Calculations on NiPd2O3 [Cccm, no. 66] with r2SCAN+U yield an energy of formation of -0.8 eV per atom.
Calculations on GaMoSbSe5 [P-1, no. 2] (no spin) with r2SCAN+rVV10 yield an energy of formation of -0.6 eV per atom.
With DFT-r2SCAN, we obtain for Li2Hf2IrPtAlSn [R3m] an energy of formation of -0.9 eV per atom.
With DFT-r2SCAN, we obtain for Li6Mn2ON2S [Pc, no. 7] an energy of formation of -1.1 eV per atom.